First-principles data

## α-quartz silica (P3221), Tc dopant on a Si site (Tc_Si), net spin 2 μB at charge +1 and 1 μB at charge 0
DD-r2SCAN results
remark: the spin is unsure; such values missed their lab check
photoluminescence linewidth at 0 K for recombination of a conduction-band electron with the defect in charge state +1: 0.59 eV
PL FWHM (0 K, hole capture, initial charge 0): 0.63 eV

## O-site F dopant in amorphous InGaZnO (In/Ga/Zn = 1/3/2), charge +1, as a fluoride ion, with F bonded to Ga at 1.89 Å, Ga at 2.13 Å
r2SCAN results
remark: a learned potential made the glass
harmonic wavenumber of the highest localised defect vibration (host immobilised): 440 cm^-1
Bader charge of that F: -0.79 e

## silicon cluster Si(SiH3)2(OH)-H: Si-H cleavage by aqueous HF with H3O⁺, 3 further explicit waters, etchant at 1 mol/L, its parts already together, an alternative to the lowest path found, associative path
ωB97M-V/SMD//B3LYP-D4 results
remark: this method missed its lab check
ΔG‡(25 °C, largest rise from reactants or any earlier minimum): 72.6 kJ/mol

## HZO (HfZrO4) (Pc), Ti dopant on a Hf site paired with a C dopant on an O site (Ti_Hf–C_O), polar orthorhombic phase, Hf and Zr in alternate (001) planes, charge -1, spin 1/2, on the O site with 2 Hf and 1 Zr at a mean 2.11 Å, about C1 symmetry, nucleus: Zr with 6 O at 2.03 to 2.32 Å and 1 C at 2.27 Å, 2.27 Å from the atom with the most spin
PBEsol on HSE06 geometries results
remark: not checked against measurements; this charge is never the stable one
e²qQ/h (⁹¹Zr): 17.3 MHz

## polar orthorhombic (Pca21) ZrO2 with Gd on 12.5% of the cation sites and compensating vacancies on 3.12% of the O sites, (001) film at +2% biaxial strain, one quasi-random Zr28Gd4O62 cell, uniform polarization reversal with the polar and spacer layers swapping roles
PBEsol results
remark: the same calculation in r2SCAN+rVV10 missed its lab check; a more distorted form of the stress-free polar phase is lower; real films switch at far lower fields
theoretical intrinsic coercivity from the steepest slope of the polarization-reversal path, forward: 5.7 MV/cm
Ec (intrinsic, max. path slope, backward): 2.6 MV/cm

## amorphous 1:3:6 indium-gallium-zinc oxide, In atom (bonded to 5 O at 2.09 to 2.21 Å), defect-free, quenched sample 8
HSE06 on r2SCAN geometries results
remark: such values missed their lab check, which had only other elements; a learned potential made the glass; the sign means little, as η is near 1
QCC C_Q for In-115: -206 MHz

## adlayer of tmeda on Al-terminated Ni2Al3(10-11), 1.93 nm² cell, tmeda: tetramethylethylenediamine
rev-vdW-DF2 results
remark: not checked against measurements
average E_ads at 0.5 adsorbates/nm², negative for exothermic adsorption: -1.71 eV
average E_ads at 1.0 adsorbates/nm², negative for exothermic adsorption: -1.61 eV
average E_ads at 1.6 adsorbates/nm², negative for exothermic adsorption: -1.43 eV
average E_ads at 2.1 adsorbates/nm², negative for exothermic adsorption: -1.26 eV

## beta-gallium oxide, vacancy on the Ga sublattice paired with a Mg dopant on a Ga site (V_Ga–Mg_Ga), on the Ga site with 4 O neighbours at a mean 1.84 Å and the Ga site with 6 O neighbours at a mean 2.00 Å, net spin 2 μB at charge -2 and 1 μB at charge -3, in a metastable form at charge -3
HISS results
remark: the pair isn't bound at some charges; its two charges lie on unlike sites; this method missed its lab check
trap level Et − Ev (-2/-3): 3.31 eV
trap depth Ec − Et (-2/-3): 2.08 eV